SiH3N(CH3)2 adsorbed on Si-terminated TaSi2(10-12) precovered with 7.9 CH3O per nm², 1.53 nm² cell
functional: rev-vdW-DF2
remark: the surface itself rearranges; the layer rearranges into a lower form than its reference; an adsorbed state may be short-lived; it may split as it lands; the layer has a lower arrangement that the search missed; the search may have missed a lower arrangement of the layer; may include a further rebuilding of the surface
C–N bond distance in the adsorbate: 1.46 Å
N–Si bond distance in the adsorbate: 1.74 Å
maximum Si-H bond length within the adsorbate: 1.50 Å